Crystal, Symmetry, Method, Remark, Result
tetragonal Zr2Ge2PS, "P4mm, tetragonal", r2SCAN, -, mass density 6.02 g/cm^3; E_hull (compound itself excluded from the hull) 91 meV per atom; cohesive energy (E_coh) 5.33 eV per atom; total density of states (TDOS) at EF 0.20 per eV per atom
monoclinic FeAlO3, "C2/m, monoclinic", r²SCAN+U, -, bulk modulus 176 GPa
orthorhombic Ba3(O2)7, "Cmmm, orthorhombic", PBEsol, -, mass density 4.30 g/cm^3; E_hull (compound itself excluded from the hull) 27 meV per atom; total density of states (TDOS) at EF 0.19 per eV per atom
cubic WFe2Be, "Fm-3m, cubic", r2SCAN, the magnetic order is undecided, maximum local magnetic moment 2.01 μ_B; μ0M 0.00 T; modulus of the electron spin polarization P(EF) 0.00 %; energy advantage of parallel spin alignment over the best alternative arrangement -3 meV per magnetic atom